{"compound": "3C-GaP", "system": "Cu_Ga center, charge 0, spin 1, about C3v symmetry, nucleus: P with 1 Cu at 2.31 Å and 3 Ga at 2.34 to 2.37 Å, 2.31 Å from the atom with the most spin, mean of 3 alike", "method": "hybrid DFT (HSE06)", "remark": "sensitive to the k-mesh; the isotropic part lacks core polarization", "³¹P principal hyperfine coupling constant (smallest in magnitude) [MHz]": 45.0, "³¹P principal hyperfine coupling constant (intermediate in magnitude) [MHz]": 58.0, "³¹P principal hyperfine coupling constant (largest in magnitude) [MHz]": 183}